Crystal & Space group & Case & Theory & Largest paramagnetic-state d-shell local moment at long times [Bohr magnetons] & Largest instantaneous d-shell moment m$_{inst}$ [Bohr magnetons] \\
\hline
Ag$_{4}$Fe$_{2}$Sn$_{2}$Se$_{7}$S & #6 & at 4 GPa & PBEsol+DMFT & 3.231 & 3.314 \\